Calculations on a Se substitutional on O (SeO) (site 2 of 3) in Sr4Fe4O11 [Cmmm, No. 65] (substituted fraction x = 1/22) with DFT (PBEsol) (remark: not the ground state) yield an average DOS within approximately ±0.4 eV of the Fermi level of 0.424 states/eV per atom, a DOS spin polarization near E_F of -30.09 %, a net spin magnetic moment per cell of 27.46 μB and a maximum site-projected spin moment of 2.868 μB.